DFT results

splitting of cyclo[C(CH<sub>3</sub>)(SiI)CHCHCHCH] into cyclo[C(CH<sub>3</sub>)(Si)CHCHCHCH] and atomic iodine on silicon-terminated PtSi(011) (all species adsorbed, axes b < a < c) by harmonic transition-state theory on r2SCAN+rVV10//rev-vdW-DF2 (remark: the same calculation in rev-vdW-DF2 missed its lab check on barriers; the saddle has no imaginary mode on a rigid slab) → log10(k<sub>1</sub>/s⁻¹), forward step, T = 200 °C 11.5, log10(k<sub>1</sub>/s⁻¹), forward step, T = 300 °C 11.7, log10(k<sub>1</sub>/s⁻¹), forward step, T = 400 °C 11.8, lg(k<sub>rev</sub>/s⁻¹) at 300 °C, site-normalised, unit coverages 8.0
step Ir(CH<sub>2</sub>CHCH<sub>2</sub>)* + H* ⟶ CH<sub>3</sub>CHCH<sub>2</sub>* + Ir* on the Ir(211) slab by harmonic transition-state theory on RPBE//rev-vdW-DF2 (remark: only an estimate, as no saddle converged) → log10 of the forward rate constant in site⁻¹ s⁻¹ at 200 °C and unit coverages 1.9, log10 of the forward rate constant in site⁻¹ s⁻¹ at 300 °C and unit coverages 3.8, log10 of the forward rate constant in site⁻¹ s⁻¹ at 400 °C and unit coverages 5.2, lg(k<sub>rev</sub>/s⁻¹) at 300 °C, site-normalised, unit coverages 9.5
the reaction Al(CH3)2(Cp)* → Al(CH3)(Cp)* + CH3* on Al/Ni-terminated NiAl(110) by harmonic transition-state theory on optB88-vdW//rev-vdW-DF2 (remark: the same calculation in rev-vdW-DF2 missed its lab check on barriers) → log10(k<sub>1</sub>/s⁻¹), forward step, T = 200 °C 11.3, log10(k<sub>1</sub>/s⁻¹), forward step, T = 300 °C 11.7, log10(k<sub>1</sub>/s⁻¹), forward step, T = 400 °C 12.0, lg(k<sub>rev</sub>/s⁻¹) at 300 °C, site-normalised, unit coverages 12.0, log10 of the reactive sticking coefficient at 300 °C 0.0
acac ligand loss from Al(acac)* to give Al* + acac* on Cu(111), acac: acetylacetonate by harmonic transition-state theory on rev-vdW-DF2 (remark: this method missed its lab check on barriers) → log10(k<sub>1</sub>/s⁻¹), forward step, T = 200 °C -11.5, log10(k<sub>1</sub>/s⁻¹), forward step, T = 300 °C -7.3, log10(k<sub>1</sub>/s⁻¹), forward step, T = 400 °C -4.2, lg(k<sub>rev</sub>/s⁻¹) at 300 °C, site-normalised, unit coverages 12.1
reaction Ti(N(CH3)2)3(Cp)* → Ti(N(CH3)2)3* + (Cp)* on Al-terminated γ-TiAl(110) by harmonic transition-state theory on rev-vdW-DF2 (remark: this method missed its lab check on barriers; no saddle, and the path may rise further) → log10(k<sub>1</sub>/s⁻¹), forward step, T = 200 °C 5.7, log10(k<sub>1</sub>/s⁻¹), forward step, T = 300 °C 6.9, log10(k<sub>1</sub>/s⁻¹), forward step, T = 400 °C 7.7, lg(k<sub>rev</sub>/s⁻¹) at 300 °C, site-normalised, unit coverages -2.5, log10 of the reactive sticking coefficient at 300 °C -4.9
the reaction SiH3SiH2SiH2* → SiH3SiH2* + SiH2* on Ni-terminated δ-Ni2Si(100) (axes b < a < c) by harmonic transition-state theory on optB88-vdW//rev-vdW-DF2 (remark: the same calculation in rev-vdW-DF2 missed its lab check on barriers; an adsorbate has partly split; only an estimate, as no saddle converged) → log10(k<sub>1</sub>/s⁻¹), forward step, T = 200 °C 5.7, log10(k<sub>1</sub>/s⁻¹), forward step, T = 300 °C 7.1, log10(k<sub>1</sub>/s⁻¹), forward step, T = 400 °C 8.0
SiFN(CH<sub>3</sub>)<sub>2</sub>* → SiN(CH<sub>3</sub>)<sub>2</sub>* + F* on the Si-terminated tetragonal MoSi<sub>2</sub>(112) surface by harmonic transition-state theory on optB88-vdW//rev-vdW-DF2 (remark: the same calculation in rev-vdW-DF2 missed its lab check on barriers; the surface itself rearranges) → log10(k<sub>1</sub>/s⁻¹), forward step, T = 200 °C 3.7, log10(k<sub>1</sub>/s⁻¹), forward step, T = 300 °C 5.5, log10(k<sub>1</sub>/s⁻¹), forward step, T = 400 °C 6.8
bond-breaking step CH<sub>3</sub>CH<sub>2</sub>I* → CH<sub>2</sub>CH<sub>2</sub>I* + hydrogen adatom on ruthenium (0001) with a preadsorbed CH<sub>3</sub> density of 5.9 nm⁻², A = 1.02 nm² by harmonic transition-state theory on rev-vdW-DF2 (remark: this method missed its lab check on clean surfaces' barriers; the saddle is mainly another motion than the bond's breaking; further bonds break past the saddle) → log10(k<sub>1</sub>/s⁻¹), forward step, T = 200 °C 11.1, log10(k<sub>1</sub>/s⁻¹), forward step, T = 300 °C 11.2, log10(k<sub>1</sub>/s⁻¹), forward step, T = 400 °C 11.3
C<sub>2</sub>H<sub>6</sub>* → 2 CH<sub>3</sub>* on Si-terminated NiSi<sub>2</sub>(111) by harmonic transition-state theory on rev-vdW-DF2 (remark: this method missed its lab check on barriers) → log10(k<sub>1</sub>/s⁻¹), forward step, T = 200 °C -9.8, log10(k<sub>1</sub>/s⁻¹), forward step, T = 300 °C -5.9, log10(k<sub>1</sub>/s⁻¹), forward step, T = 400 °C -3.1, lg(k<sub>rev</sub>/s⁻¹) at 300 °C, site-normalised, unit coverages -13.7, log10 of the reactive sticking coefficient at 300 °C -18.2
elementary step CH<sub>2</sub>C(C)NCHC* + O* → CHC(C)NCHC* + OH* on Ni(111) by harmonic transition-state theory on RPBE//rev-vdW-DF2 → log10 of the forward rate constant in site⁻¹ s⁻¹ at 200 °C and unit coverages 0.1, log10 of the forward rate constant in site⁻¹ s⁻¹ at 300 °C and unit coverages 2.4, log10 of the forward rate constant in site⁻¹ s⁻¹ at 400 °C and unit coverages 4.0, lg(k<sub>rev</sub>/s⁻¹) at 300 °C, site-normalised, unit coverages 5.0
decomposition of surface-bound SiH<sub>4</sub> to surface-bound SiH<sub>3</sub> and H on Mo(110) with 6.2 coadsorbed Br atoms per nm², A = 1.12 nm² by harmonic transition-state theory on rev-vdW-DF2 (remark: this method missed its lab check on clean surfaces' barriers; an adsorbed state may be short-lived; it may split as it lands) → log10(k<sub>1</sub>/s⁻¹), forward step, T = 200 °C 12.6, log10(k<sub>1</sub>/s⁻¹), forward step, T = 300 °C 12.7, log10(k<sub>1</sub>/s⁻¹), forward step, T = 400 °C 12.8
the reaction CH2NH* → CH2N* + H* on Rh(111) by harmonic transition-state theory on optB88-vdW//rev-vdW-DF2 (remark: the same calculation in rev-vdW-DF2 missed its lab check on barriers) → log10(k<sub>1</sub>/s⁻¹), forward step, T = 200 °C 3.4, log10(k<sub>1</sub>/s⁻¹), forward step, T = 300 °C 5.2, log10(k<sub>1</sub>/s⁻¹), forward step, T = 400 °C 6.5, lg(k<sub>rev</sub>/s⁻¹) at 300 °C, site-normalised, unit coverages 2.7, log10 of the reactive sticking coefficient at 300 °C 0.0
CH<sub>2</sub>CH* ⟶ CH<sub>2</sub>C* + H* dissociation on the mixed Ru/Si-terminated (110) facet of RuSi (CsCl type) by harmonic transition-state theory on rev-vdW-DF2 (remark: this method missed its lab check on barriers) → log10(k<sub>1</sub>/s⁻¹), forward step, T = 200 °C 11.3, log10(k<sub>1</sub>/s⁻¹), forward step, T = 300 °C 11.6, log10(k<sub>1</sub>/s⁻¹), forward step, T = 400 °C 11.9, lg(k<sub>rev</sub>/s⁻¹) at 300 °C, site-normalised, unit coverages 10.8
dissociation of adsorbed SiFCH<sub>3</sub> into adsorbed CH<sub>3</sub> and SiF on Si-terminated C49 TiSi<sub>2</sub>(021) (lattice parameters a < c < b) by harmonic transition-state theory on r2SCAN+rVV10//rev-vdW-DF2 (remark: the same calculation in rev-vdW-DF2 missed its lab check on barriers) → log10(k<sub>1</sub>/s⁻¹), forward step, T = 200 °C -0.6, log10(k<sub>1</sub>/s⁻¹), forward step, T = 300 °C 1.6, log10(k<sub>1</sub>/s⁻¹), forward step, T = 400 °C 3.2, lg(k<sub>rev</sub>/s⁻¹) at 300 °C, site-normalised, unit coverages -2.1
the reaction Nb(Cp)* + H* → Nb* + CpH* on Si-terminated NbSi2(10-12) by harmonic transition-state theory on r2SCAN+rVV10//rev-vdW-DF2 (remark: the same calculation in rev-vdW-DF2 missed its lab check on barriers; the saddle has no imaginary mode on a rigid slab; the saddle is only one stage's, and another may be higher; the barrier may be too low, as DFT didn't follow the whole path; DFT didn't follow the whole path) → log10 of the forward rate constant in site⁻¹ s⁻¹ at 200 °C and unit coverages -31.8, log10 of the forward rate constant in site⁻¹ s⁻¹ at 300 °C and unit coverages -24.1, log10 of the forward rate constant in site⁻¹ s⁻¹ at 400 °C and unit coverages -18.8
transfer of one N(CH<sub>3</sub>)<sub>2</sub> ligand from adsorbed Al(N(CH<sub>3</sub>)<sub>2</sub>)2F to the Al/Co-terminated CoAl(110) surface to leave adsorbed Al(N(CH<sub>3</sub>)<sub>2</sub>)F by harmonic transition-state theory on optB88-vdW//rev-vdW-DF2 (remark: the same calculation in rev-vdW-DF2 missed its lab check on barriers; the barrier may be far too high, as the path may not begin at the reactant's lowest pose) → log10(k<sub>1</sub>/s⁻¹), forward step, T = 200 °C 5.3, log10(k<sub>1</sub>/s⁻¹), forward step, T = 300 °C 6.5, log10(k<sub>1</sub>/s⁻¹), forward step, T = 400 °C 7.4, lg(k<sub>rev</sub>/s⁻¹) at 300 °C, site-normalised, unit coverages 7.6, log10 of the reactive sticking coefficient at 300 °C 0.0